Simulation summary

Crystal  Space group  Case  Theory  Remark  Result
O_ad on free-standing ML SnO  -  -  r²SCAN+rVV10  the adatom has sunk in, nearly as a split interstitial; such values missed their lab check  charge-state transition level (+2/0) referenced to the VBM 0.17 eV; charge-state transition level (+2/0) under the CBM 3.25 eV; Fermi-level position of the +2/0 charge-state transition, with the vacuum level as zero -5.69 eV
AlN(10-10) terminated by one NH2 per top Al and one H per top N, after NH2→Br substitution of 1.1 per nm²  -  reaction NH2(surface) + HBr(g) → Br(surface) + NH3(g), 0.93 nm² cell  rev-vdW-DF2//r²SCAN+rVV10  not checked against measurements  ΔEr averaged over coverage from 0 to this value -0.90 eV
a-InGaZnO (In:Ga:Zn = 2:3:1)  -  O atom (neighbours Ga at 1.96 Å (which has 5 O), Zn at 2.06 Å (5 O), In at 2.11 Å (5 O), In at 2.32 Å (5 O); 2.42 Å from the defect) at an O vacancy (charge +2; the missing O was bonded to 2 In, 1 Ga and 1 Zn; nearest metals In at 2.1 Å, Ga at 2.2 Å, In at 2.3 Å, Zn at 2.6 Å and In at 3.2 Å)  HSE06 ΔSCF on r²SCAN geometries  not checked against measurements; a learned potential made the glass; without the cell's charged background, about 0.2 eV higher per unit of positive charge  EB(O 1s) − ⟨EB(O 1s, defect-free film)⟩ 0.59 eV
Si on Hf's site near the interface of monoclinic HfO2(001) on amorphous SiO2  -  0.4 Å into the monoclinic HfO2 from interface 2, at a site bonded to 7 O  r2SCAN meta-GGA  one site in one model; one charge is only metastable; includes a wider rearrangement of the stack; the same calculation in HSE06 missed its lab check  defect level (0/-1) measured from the valence band edge of monoclinic HfO2 4.68 eV
N2H4* → NH2NH* + H* on Ir(111) precovered with 7.8 F/nm²  -  1.03 nm² cell  r²SCAN+rVV10//rev-vdW-DF2  not checked against measurements  reaction energy relative to isolated adsorbed species, without coadsorbate interactions 0.75 eV
wurtzite ZnO  P63mc  As_O center, net spin 1 μB at charge 0 and 0 μB at charge -1  HISS  -  generalized coordinate change ΔQ, charge states 0/-1 2.21 amu^½ Å; largest atom displacement on changing charge state, 0/-1 0.12 Å
a-InGaZnO (In:Ga:Zn = 3:1:1)  -  O atom (bonded to 1 In and 3 Zn; 3.70 Å from the defect) at interstitial H (charge +1; as a hydroxyl; nearest metals Zn at 2.4 Å, Zn at 2.4 Å, In at 2.7 Å, In at 2.9 Å and Ga at 3.0 Å)  HSE06 on r²SCAN geometries  such values missed their lab check; a learned potential made the glass  NQCC C_Q for ¹⁷O -1.51 MHz
In-Zn-O in the amorphous phase (In:Zn at. ratio 5:1)  -  Zn atom (bonded to 5 O; to 4 O without the defect; 3.92 Å from the defect) at an O vacancy (charge +2; the missing O was bonded to 4 In; nearest metals In at 2.0 Å, In at 2.5 Å, In at 2.9 Å, In at 3.0 Å and Zn at 3.2 Å)  LAK on r²SCAN geometries  such values missed their lab check; a learned potential made the glass; includes a lasting rearrangement of the glass  zinc-67 quadrupolar coupling C_Q -15.0 MHz